Calculated properties

Within HISS, ZrNbAs in I4/mmm (+1.6% biaxial strain in the (001) plane, other dimensions held) is found to have a lowest optical-branch frequency at the BZ center (negative for an imaginary mode) of 113.3 cm-1.
Within DFT (r2SCAN), In3AlPAs3 in Pmm2 (at 2 GPa) is found to have a lowest optical-branch frequency at the BZ center (negative for an imaginary mode) of 46.45 cm-1.
Within PET-MAD-S 1.6 (machine-learned potential), Zr5Mo in Cmmm is found to have a lowest optical-branch frequency at the BZ center (negative for an imaginary mode) of 79.14 cm-1.
Within DFT (r2SCAN), MgIn2Se4 in I-4 is found to have a lowest optical-branch frequency at the BZ center (negative for an imaginary mode) of 67.05 cm-1, a Tr(κ_L)/3 at 300 K of 4.665 W m⁻¹ K⁻¹, a κ_L (⊥ c, 300 K) of 4.051 W m⁻¹ K⁻¹, a c-axis lattice thermal conductivity at 300 K of 5.894 W m⁻¹ K⁻¹ and an isotopically pure lattice thermal conductivity κ_pure at 300 K, averaged over x, y and z of 4.737 W m⁻¹ K⁻¹.
Ba2N2Cl in C2/c was studied in DFT (r2SCAN), where its lowest optical-branch frequency at the BZ center (negative for an imaginary mode) equals 64.86 cm-1.
Cd2Hg3SSe4 in R3m was studied in DFT (r2SCAN), where its lowest optical-branch frequency at the BZ center (negative for an imaginary mode) equals 17.22 cm-1.
MnNi5 in P4/mmm was studied in MACE-MPA-0 (machine-learned potential) (remark: not the ground state), where its lowest optical-branch frequency at the BZ center (negative for an imaginary mode) equals 104.3 cm-1.
Pd2AuIn4 in C2/m (+1.5% shear strain between [010] and [001]) was studied in MACE-MPA-0 (machine-learned potential), where its lowest optical-branch frequency at the BZ center (negative for an imaginary mode) equals 51.33 cm-1.
Within MACE-MPA-0+D3(BJ) (machine-learned potential), LiCdPO4 in I-4 is found to have a lowest optical-branch frequency at the BZ center (negative for an imaginary mode) of 128.6 cm-1.
PCl3 in P63 was studied in HSE06+D3, where its lowest optical-branch frequency at the BZ center (negative for an imaginary mode) equals 30.61 cm-1.
Within DFT-PBEsol, Sr6S5Se in C2/m (+2.25% biaxial strain in the (001) plane) is found to have a lowest optical-branch frequency at the BZ center (negative for an imaginary mode) of 91.42 cm-1.
Within DFT (r2SCAN), KTlH2F4 in I422 is found to have a lowest optical-branch frequency at the BZ center (negative for an imaginary mode) of 57.05 cm-1, an average electronic part of the relative permittivity of 2.388, a static refractive index n(0) averaged over directions of 1.545 and a birefringence (n_e − n_o) of -0.001.
Within PET-OMat-S (machine-learned potential), MnZrO3 in R-3 is found to have a lowest optical-branch frequency at the BZ center (negative for an imaginary mode) of 136.9 cm-1.
Within hybrid DFT (HSE06), CaLa2Zn3 in P4/mmm is found to have a lowest optical-branch frequency at the BZ center (negative for an imaginary mode) of 64.36 cm-1.
Within DFT-PBEsol, SrTa2S5O in Cm is found to have a lowest optical-branch frequency at the BZ center (negative for an imaginary mode) of -39.27 cm-1.
Within DFT (r2SCAN), InGaAl4P2Bi4 in Cm is found to have a lowest optical-branch frequency at the BZ center (negative for an imaginary mode) of 40.50 cm-1.
Ga2Al4N5P in P3m1 (+1.5% biaxial strain in the (11-20) plane) was studied in PET-OMat-S (machine-learned potential), where its lowest optical-branch frequency at the BZ center (negative for an imaginary mode) equals 72.63 cm-1.
Ga6P2AsSb3 in P3m1 (+2.4% uniaxial strain along [0001]) was studied in PET-MAD-S 1.6 (machine-learned potential), where its lowest optical-branch frequency at the BZ center (negative for an imaginary mode) equals 34.61 cm-1.
CaTa2O6 in Imm2 was studied in MACE-MPA-0 (machine-learned potential), where its lowest optical-branch frequency at the BZ center (negative for an imaginary mode) equals -70.81 cm-1.
Within hybrid DFT (HSE06), WIn2AsO8 in Cmmm is found to have a lowest optical-branch frequency at the BZ center (negative for an imaginary mode) of 36.03 cm-1.
Within DFT-PBEsol, Zn2SnGeN4 in I-4 (+1% uniaxial strain along [001]) is found to have a lowest optical-branch frequency at the BZ center (negative for an imaginary mode) of 149.3 cm-1, a Tr(κ_L)/3 at 300 K of 43.93 W m⁻¹ K⁻¹, a κ_L (⊥ c, 300 K) of 42.87 W m⁻¹ K⁻¹, a c-axis lattice thermal conductivity at 300 K of 46.06 W m⁻¹ K⁻¹ and an isotopically pure lattice thermal conductivity κ_pure at 300 K, averaged over x, y and z of 47.83 W m⁻¹ K⁻¹.
AgInSnS4 in I-4 was studied in DFT (LDA), where its lowest optical-branch frequency at the BZ center (negative for an imaginary mode) equals 56.98 cm-1.
Within DFT-PBEsol, InGaAl2N4 in I-42m (+2.4% biaxial strain in the (001) plane) is found to have a lowest optical-branch frequency at the BZ center (negative for an imaginary mode) of 169.8 cm-1.
NaScIn2Cl6 in R3 was studied in hybrid DFT (HSE06), where its lowest optical-branch frequency at the BZ center (negative for an imaginary mode) equals 27.39 cm-1.